At the ωB97X-D3(BJ) level, gaseous nBuSH⁺ (doublet, cation of: 1-butanethiol) shows a shortest bond distance r(C–H) of 1.098 Å, a longest bonded C–H distance of 1.129 Å, a shortest distance between two bonded carbon atoms of 1.517 Å, a maximum C-C bond length of 1.539 Å, a C-S bond distance of 1.789 Å and a S-H bond distance of 1.353 Å. According to ωB97X-D3(BJ), gaseous CHF2OCH3⁺ (doublet, cation of: difluoromethyl methyl ether) has a shortest bond distance r(C–H) of 1.088 Å, a longest bonded C–H distance of 1.118 Å, a shortest bond distance r(C–O) of 1.368 Å, a longest bonded C–O distance of 1.524 Å and a C-F bond distance of 1.308 Å.